Crystal, Space group, Theory, r2SCAN band gap with spin-orbit coupling [eV]
CdTaO3F, P2_1/m, r2SCAN with spin–orbit coupling, 4.34